Calculated properties

formula & space group & system & functional & remark & result \\
\hline
4H-carborundum & - & V_C–F_C center, in its lowest form at each charge & HSE06 & not checked against measurements & relaxation volume for q = +1, EF at the VBM 2.8 Å3; relaxation volume of the defect with charge +1, electron chemical potential at the CBM 3.1 Å3; strain derivative of the defect formation energy, dE_f/dε, for biaxial tension in the (001) plane, q = +1, EF at the VBM 93 meV/%; dE_f/dε for uniaxial stress ∥ [100] (ε > 0 in tension, q = +1, EF = E_VBM, min. over orientations) -55 meV/%; upper limit over orientations of the formation energy vs. tensile strain slope, uniaxial stress along [100], charge +1, Fermi energy at the valence band edge 220 meV/% \\
cubic boron monoarsenide & F4̄3m, No. 216 & point defect Oᵢ, in the lowest form on its migration path & HSE06 & not checked against measurements & relaxation volume of the defect with charge 0 12.3 Å3 \\
hcp Ru & P63/mmc & Ga on Ru's site & PBEsol & this method missed its lab check & V_rel 0.9 Å3; dE_f/dε for biaxial strain in the (001) plane, tension positive 4 meV/%; slope of defect formation energy vs. axial tensile strain, uniaxial stress in the [100] direction 1 meV/% \\
Ir & Fm-3m & Mo on Ir's site & r2SCAN & - & ΔV_rel, 216-site supercell 0.9 Å3; minimum interatomic distance between the defect atom and Ir 2.70 Å; Bader net charge of the molybdenum atom forming the defect 1.23 e \\
HfSiO4 & I41/amd & N on O's site, in its lowest form at each charge & r2SCAN & not checked against measurements & relaxation volume for q = -1, EF at the VBM 3.3 Å3; relaxation volume of the defect with charge -1, electron chemical potential at the CBM -0.7 Å3; strain derivative of the defect formation energy, dE_f/dε, for biaxial tension in the (001) plane, q = -1, EF at the VBM -46 meV/%; dE_f/dε for uniaxial stress ∥ [100] (ε > 0 in tension, q = -1, EF = E_VBM, min. over orientations) -23 meV/%; upper limit over orientations of the formation energy vs. tensile strain slope, uniaxial stress along [100], charge -1, Fermi energy at the valence band edge -20 meV/% \\
Ag (metallic silver) & - & point defect Pt_Ag & PBEsol & this method missed its lab check & V_rel -2.5 Å3; dE_f/dε for biaxial strain in the (111) plane, tension positive 21 meV/%; slope of defect formation energy vs. axial tensile strain, uniaxial stress in the [100] direction 3 meV/% \\
diamond (carbon) & - & As_C–Al_C center, in its lowest form at each charge & HSE06 & the pair may not be bound & relaxation volume of the defect with charge 0 20.0 Å3; strain derivative of the formation energy in charge state 0 under tensile biaxial strain in the (001) plane -1032 meV/%; minimum ∂E_form/∂ε over orientations, uniaxial tension along [110] with lateral relaxation, charge state 0 -572 meV/%; dE_f/dε for uniaxial stress ∥ [110] (ε > 0 in tension, q = 0, max. over orientations) -450 meV/% \\
CuAl2 & I4/mcm & F trapped at a vacancy of Al, F next to 2 Al & r2SCAN & rough, from a coarse k-mesh & V_rel 5.8 Å3 \\
GaN (gallium mononitride) & - & B_Ga–B_Ga center, in its lowest form at each charge & HSE06 & the pair may not be bound; not checked against measurements & relaxation volume of the defect with charge 0 -26.4 Å3; strain derivative of the formation energy in charge state 0 under tensile biaxial strain in the (001) plane 506 meV/%; minimum ∂E_form/∂ε over orientations, uniaxial tension along [100] with lateral relaxation, charge state 0 171 meV/%; dE_f/dε for uniaxial stress ∥ [100] (ε > 0 in tension, q = 0, max. over orientations) 173 meV/% \\
B31 nickel monosilicide & - & point defect Fᵢ, in the lowest form on its migration path & RPBE & a rival form or path lies close; not checked against measurements & V_rel 17.2 Å3 \\
cubic yttrium sesquioxide & - & point defect N_O, in its lowest form at each charge & r2SCAN & not checked against measurements & relaxation volume of the defect with charge 0 2.8 Å3 \\
tetragonal rutile tin(IV) oxide & - & V_O–F_O center, in its lowest form at each charge & DD-r2SCAN & not checked against measurements & relaxation volume for q = +1, EF at the VBM 2.1 Å3; relaxation volume of the defect with charge +1, electron chemical potential at the CBM 10.7 Å3; strain derivative of the defect formation energy, dE_f/dε, for biaxial tension in the (001) plane, q = +1, EF at the VBM -132 meV/%; rate of change of formation energy with axial tensile strain, stress applied along [100] only, charge +1, electron chemical potential at the valence band maximum -26 meV/% \\
MgO & Fm-3m & B on Mg's site next to B on Mg's site, in its lowest form at each charge & HSE06 & not checked against measurements & relaxation volume for q = -1, EF at the VBM 10.9 Å3; relaxation volume of the defect with charge -1, electron chemical potential at the CBM 0.5 Å3 \\
diamond-cubic Ge & Fd-3m & vacancy of Ge next to interstitial O, in its lowest form at each charge & HSE06 & - & relaxation volume for q = -1, EF at the VBM -11.2 Å3; relaxation volume of the defect with charge -1, electron chemical potential at the CBM -19.4 Å3; min. slope of formation energy vs. (001) biaxial tensile strain across orientational variants of the defect, q = -1, EF = VBM -3 meV/%; maximum dE_f/dε over defect orientations for biaxial tensile strain in the (001) plane, q = -1, EF at the VBM 202 meV/%; dE_f/dε for uniaxial stress ∥ [110] (ε > 0 in tension, q = -1, EF = E_VBM, min. over orientations) -1 meV/%; upper limit over orientations of the formation energy vs. tensile strain slope, uniaxial stress along [110], charge -1, Fermi energy at the valence band edge 138 meV/% \\
AlN (aluminium nitride) & - & Hᵢ–Ti_Al center, in its lowest form at each charge & HSE06 & the pair may not be bound; not checked against measurements & relaxation volume for q = +2, EF at the VBM 5.8 Å3; relaxation volume of the defect with charge +2, electron chemical potential at the CBM 19.8 Å3; strain derivative of the defect formation energy, dE_f/dε, for biaxial tension in the (001) plane, q = +2, EF at the VBM 72 meV/%; dE_f/dε for uniaxial stress ∥ [100] (ε > 0 in tension, q = +2, EF = E_VBM, min. over orientations) -3 meV/%; upper limit over orientations of the formation energy vs. tensile strain slope, uniaxial stress along [100], charge +2, Fermi energy at the valence band edge 44 meV/% \\
beta-trisilicon tetranitride & - & point defect Hg_Si, in its lowest form at each charge & r2SCAN & not checked against measurements & relaxation volume for q = -2, EF at the VBM 17.7 Å3; relaxation volume of the defect with charge -2, electron chemical potential at the CBM 13.0 Å3; strain derivative of the defect formation energy, dE_f/dε, for biaxial tension in the (001) plane, q = -2, EF at the VBM -403 meV/%; dE_f/dε for uniaxial stress ∥ [100] (ε > 0 in tension, q = -2, EF = E_VBM, min. over orientations) -160 meV/%; upper limit over orientations of the formation energy vs. tensile strain slope, uniaxial stress along [100], charge -2, Fermi energy at the valence band edge -38 meV/% \\